DFT results

RPBE//rev-vdW-DF2 predicts that RuO(OH)(a) → RuO$_{2}$(a) + H(a) on the Ru(10-11) facet has an activation energy from the adsorbed reactant of 1.01 eV.